First-principles data

tetragonal C2CuNa [P4/mmm, no. 123]
functional: mBEEF
electron effective mass m*: 0.39 m₀

Ca2AuO2Br [R-3m]
functional: GGA-PBEsol
electron effective mass m*: 0.54 m₀

hexagonal Br6Ca2Sr [P-62m, no. 189]
functional: AM05
electron effective mass m*: 0.49 m₀

tetragonal AsGaS4 [I-4, no. 82]
functional: r²SCAN
electron effective mass m*: 0.85 m₀

trigonal GeLiP [P3m1, no. 156]
functional: WC
electron effective mass m*: 0.35 m₀

orthorhombic AlGa3P2Sb2 [Pmm2, no. 25]
functional: r²SCAN+rVV10
remark: doubtful
electron effective mass m*: 0.17 m₀

triclinic AlBeInSe3Te [P1, no. 1]
functional: r²SCAN
electron effective mass m*: 0.20 m₀

orthorhombic OSiSr3 [Imma, no. 74]
functional: OFR2
electron effective mass m*: 0.13 m₀

tetragonal CuLiSc2Te4 [I-42m, no. 121]
functional: DFT-LDA
electron effective mass m*: 1.09 m₀

cubic InLiPtTi [F-43m, no. 216]
functional: r²SCAN
remark: doubtful: two programs disagree under PBEsol
electron effective mass m*: 3.12 m₀

monoclinic Ag2In2Se3Te [C2, no. 5]
functional: r²SCAN
electron effective mass m*: 0.06 m₀

monoclinic BS3Y [C2/m, no. 12]
functional: TASK
electron effective mass m*: 0.89 m₀

monoclinic AgGe2S4Y [P2/m, no. 10]
functional: HSE
remark: doubtful
electron effective mass m*: 0.33 m₀

rhombohedral AgK4RbSb2 [R-3m, no. 166]
functional: GGA-PBEsol
electron effective mass m*: 0.17 m₀

tetragonal As2Ga4NSb [I-42m, no. 121]
functional: r²SCAN
electron effective mass m*: 0.05 m₀

rhombohedral CsI2In [R-3m, no. 166]
functional: GGA-PBEsol
electron effective mass m*: 0.42 m₀

hexagonal AsCsZn [P-6m2, no. 187]
functional: rMGGAC
electron effective mass m*: 0.18 m₀

tetragonal Al2As2GaP [I-4m2, no. 119]
functional: GGA-PBEsol
remark: doubtful
electron effective mass m*: 0.34 m₀

monoclinic BaClO [C2/m, no. 12]
functional: PBEsol+D3
remark: doubtful
electron effective mass m*: 1.23 m₀

Sr2HfSe4 [Pbam]
functional: GGA-PBEsol
electron effective mass m*: 0.46 m₀

trigonal Ga2MgO6Sn [P-3m1, no. 164]
functional: SOGGA11
electron effective mass m*: 0.38 m₀

rhombohedral CuIO2Sr2 [R-3m, no. 166]
functional: GGA-PBEsol
remark: doubtful: two programs disagree under PBEsol
electron effective mass m*: 0.55 m₀

K2MgZnF6 [Fm-3m]
functional: WC
electron effective mass m*: 0.52 m₀

trigonal LiScTe2 [P-3m1, no. 164]
functional: DFT-LDA
remark: doubtful: the gap is so narrow that the bands may be inverted
electron effective mass m*: 0.44 m₀